Meep, on r²SCAN run on rhombohedral Y3Rh4Hg [R-3m, No. 166] finished: dense L/S contrast of the mask = 93.5 %, mask's best-focus shift between two pitches = 8.6 nm
Meep, on r²SCAN run on rhombohedral Mn2Ru4GaGe [R-3m, No. 166] finished: dense L/S contrast of the mask = 93.6 %, mask's best-focus shift between two pitches = 8.7 nm
Meep, on r²SCAN run on cubic HfTiW4 [F-43m, No. 216] finished: dense L/S contrast of the mask = 92.1 %, mask's best-focus shift between two pitches = 8.9 nm
Meep, on r²SCAN run on monoclinic Y2ScTe4 [C2/m, No. 12] finished: dense L/S contrast of the mask = 96.5 %, mask's best-focus shift between two pitches = 5.7 nm
Meep, on r²SCAN run on NaTl-type LiAl finished: dense L/S contrast of the mask = 94.9 %, mask's best-focus shift between two pitches = 20.2 nm
Meep, on r²SCAN+rVV10 with the gap of HSE06 run on tetragonal BeSnSb2 [I-42d, No. 122] finished: dense L/S contrast of the mask = 92.1 %, mask's best-focus shift between two pitches = 12.8 nm
Meep, on r²SCAN run on Tm4ZrN5 [C2/m] finished: dense L/S contrast of the mask = 99.9 %, mask's best-focus shift between two pitches = 13.0 nm
Meep, on r²SCAN run on rhombohedral La4Mg3Sn [R-3m, No. 166] finished: dense L/S contrast of the mask = 92.9 %, mask's best-focus shift between two pitches = 15.2 nm
Meep, on r²SCAN run on tetragonal MgHf2 [I4/mmm, No. 139] finished: dense L/S contrast of the mask = 92.6 %, mask's best-focus shift between two pitches = 12.1 nm
Meep, on r²SCAN run on Ti [Fm-3m] finished: dense L/S contrast of the mask = 95.1 %, mask's best-focus shift between two pitches = 15.0 nm
Meep, on r²SCAN+rVV10 run on La5Fe2B6 [R-3m] finished: dense L/S contrast of the mask = 93.9 %, mask's best-focus shift between two pitches = 10.8 nm
Meep, on r²SCAN+rVV10 run on orthorhombic Ca3Pt2Bi3 [Cmcm, No. 63] finished: dense L/S contrast of the mask = 94.2 %, mask's best-focus shift between two pitches = 8.0 nm